(10-14) NiCl2 surface, reaction Ni(PEt3)2* + 2 Cl* → Ni vacancy + NiCl2(PEt3)2(g) at a top Ni atom (originally bonded to 5 Cl), 1.44 nm² surface cell by RPBE//r2SCAN+rVV10 (remark: not checked against measurements; another spin state is close in energy) -> etch product desorption energy -0.40 eV
bare β-Ga2O3(010), reaction Ga(Me2amd)3* + 3 H* (on O) → Ga vacancy holding 3 H + Ga(Me2amd)3(g) (Me2amd = N,N'-dimethylacetamidinate) at a top Ga atom (originally bonded to 3 O), 1.37 nm² cell by HSE06-D3(BJ)//r2SCAN+rVV10 (remark: not checked against measurements; a state may be metastable; crowded by its periodic images; the surface is metastable, as it has a lower form) -> etch product desorption energy 4.93 eV
fluorinated α-Al2O3(0001), θ(F) = 15.3 nm⁻², reaction Al(OCH3)2* + F* → Al vacancy + AlF(OCH3)2(g) at a top Al atom (originally bonded to 3 O and 3 F), 1.37 nm² surface cell by HSE06-D3(BJ)//r2SCAN+rVV10 (remark: not checked against measurements; a state may be metastable) -> etch product desorption energy 5.25 eV
(111) CaF2 surface, reaction Ca(CH3)2* → Ca vacancy + Ca(CH3)2(g) at a top Ca atom (originally bonded to 7 F), 1.52 nm² surface cell by HSE06-D3(BJ)//r2SCAN+rVV10 (remark: not checked against measurements) -> etch product desorption energy 5.67 eV
amorphous AlOF, reaction Al(NH3)2* + 3 F* → Al vacancy + AlF3(NH3)2(g) at a top Al atom (originally bonded to 4 F and 2 O), rebuilt surface structure, A_cell = 1.39 nm² by r2SCAN+rVV10 (remark: not checked against measurements; a state may be metastable; one site of one small amorphous model) -> etch product desorption energy 4.33 eV
fluorinated w-ZnO(10-10) (11.9 F/nm²), reaction Zn(PEt3)* + 2 F* → Zn vacancy + ZnF2(PEt3)(g) at a top Zn atom (originally bonded to 4 F and 1 O), 1.34 nm² surface cell by r2SCAN+rVV10 (remark: not checked against measurements; a state may be metastable; the surface is metastable, as it has a lower form) -> etch product desorption energy 3.30 eV
α-AlF3(01-12), 5c site, reaction Al(NH2)* + 2 F* → Al vacancy + AlF2(NH2)(g) at a top Al atom (originally bonded to 5 F), 1.92 nm² surface cell by ωB97M-V//r2SCAN+rVV10 (remark: not checked against measurements) -> etch product desorption energy 5.84 eV
fluorinated rutile SnO2(110) (9.3 F/nm²), reaction SnCl* + 3 F* → Sn vacancy + SnF3Cl(g) at a top Sn atom (originally bonded to 5 O and 1 F), 1.29 nm² surface cell by rev-vdW-DF2//r2SCAN+rVV10 (remark: not checked against measurements; sensitive to the slab's thickness) -> etch product desorption energy 4.53 eV